{"compound": "crystalline HfNbC₂–a-Al₂O₃ interface, with 7 interfacial O atoms per nm²", "method": "DFT-r2SCAN", "remark": "a learned potential made the glass; this method failed its lab check", "effective work function [eV]": 4.015}
{"compound": "Sm₂O₂Te(103) (I4/mmm)/Y₃Al₅O₁₂(110) (Ia-3d) interface", "method": "r²SCAN+rVV10", "shortest distance across [Å]": 1.83}
{"compound": "Pd₄Se(001) (P-42₁c)/LaAlO₃(01-12) (R-3c) interface", "method": "r²SCAN+rVV10", "shortest distance across [Å]": 2.10}
{"compound": "O as an interstitial at the interface of C54-TiSi2(111) on Si(001)", "system": "1.12×10¹⁴ per cm²", "method": "DFT-HSE06", "remark": "an idealized interface; the same calculation in r2SCAN failed its lab check", "electron barrier [eV]": 0.45, "hole barrier [eV]": 0.70}
{"compound": "Im-3m Cr(100) on R-3m Ba2NF(10-14)", "method": "r²SCAN+rVV10 with HSE06 band edges", "remark": "this method failed a lab check: a barrier's change between two metals on one substrate", "electron barrier [eV]": 0.03, "hole barrier [eV]": 1.81}
{"compound": "Mo₅Si₃(110) (I4/mcm)/AlTaO₄(010) (Pbcn)", "method": "r²SCAN+rVV10 with HSE06 band edges", "remark": "this method failed a lab check: a barrier's change between two metals on one substrate", "electron barrier [eV]": 0.66, "hole barrier [eV]": 4.32}
{"compound": "RuO₂(101) (rutile type) with an Al₃Sc(111) overlayer", "method": "r²SCAN+rVV10", "spacing [Å]": 1.03}
{"compound": "amorphous La0.9Al0.1O0.91N0.39 on Si", "method": "DFT-r2SCAN", "remark": "a learned potential made the glass; this method failed its lab check", "insulator density [g/cm³]": 5.686, "insulator's optical permittivity": 4.896}
{"compound": "crystalline TiZrN₂–a-ZrO₂ interface, with 2 interfacial O atoms per nm²", "method": "r²SCAN with HSE06 band edges", "remark": "a learned potential made the glass; doubtful", "hole barrier [eV]": 3.751}
{"compound": "Pnnm CuSe2(010) on P21/c La2SiO5(10-1)", "method": "r²SCAN+rVV10", "remark": "this method failed a lab check: work of separation", "work of separation [J/m²]": 0.46}
{"compound": "Al-ended Ti₂AlN(0001) (211 MAX type) with a Cu₃Au(111) overlayer", "method": "r²SCAN+rVV10", "spacing [Å]": 2.08}
{"compound": "crystalline ZrAlC₂–a-ZrO₂ interface, with 7 interfacial O atoms per nm²", "method": "DFT-r2SCAN", "remark": "a learned potential made the glass; this method failed its lab check", "effective work function [eV]": 4.360}
{"compound": "YC2 on ZnS(110)", "method": "DFT-r2SCAN", "interface energy [J/m²]": -1.75}
{"compound": "crystalline Zr on amorphous ZrO2 with 2 O/nm² between them", "method": "DFT-r2SCAN", "remark": "a learned potential made the glass", "work function of the parted electrode [eV]": 3.737, "unrelaxed work of separation [J/m²]": 4.390}
{"compound": "Si(001) contacted by BaGe₆", "method": "DFT-r2SCAN", "interface energy [J/m²]": 0.39}
{"compound": "CaF₂(110) (fluorite type) with a Be(0001) overlayer", "method": "r²SCAN+rVV10", "spacing [Å]": 2.25}
{"compound": "Ge/ZnS0.1875Se0.8125 on Ge(110)", "method": "HSE06 + SOC", "remark": "this method failed a lab check: barrier for electrons", "electron barrier from the first layer into the second [eV]": 0.026}
{"compound": "Pd₂Si(11-21) (P-62m)/CuAlTe₂(110) (I-42d)", "method": "r²SCAN+rVV10 with HSE06 band edges", "remark": "this method failed a lab check: a barrier's change between two metals on one substrate", "electron barrier [eV]": 1.42, "hole barrier [eV]": 0.69}
{"compound": "WSi₂(110) (I4/mmm)/BN(0001) (P6₃/mmc)", "method": "r²SCAN+rVV10 with HSE06 band edges", "remark": "this method failed a lab check: a barrier's change between two metals on one substrate", "electron barrier [eV]": 2.58, "hole barrier [eV]": 2.94}
{"compound": "YSi(111) (Cmcm)/InGa₃N₄(010) (Cm) [wurtzite (11-20)] interface", "method": "r²SCAN+rVV10", "remark": "this method failed a lab check: work of separation", "work of separation [J/m²]": 1.86}
{"compound": "W(100) (Im-3m)/CaCl₂(010) (Pnnm) interface", "method": "r²SCAN+rVV10", "shortest distance across [Å]": 2.48, "interface dipole [eV]": 0.14}
{"compound": "4H-SiC(000-1) contacted by Ni₂Ga₃", "method": "r²SCAN with HSE06 band edges", "remark": "this method failed its lab check", "electron barrier [eV]": 1.51, "hole barrier [eV]": 1.63}
{"compound": "YTaO₄(−111) (M′-fergusonite type) with a Tl(0001) overlayer", "method": "r²SCAN+rVV10 with HSE06 band edges", "electron barrier [eV]": 1.25}
{"compound": "ZrN(100) (Fm-3m)/CaTe(100) (Fm-3m) interface", "method": "r²SCAN+rVV10", "shortest distance across [Å]": 3.21, "interface dipole [eV]": -0.60}